Calculated properties

r²SCAN run on Pt6Ni3V (P21/m, no. 11) finished: density of states at the Fermi energy = 0.84 per eV per atom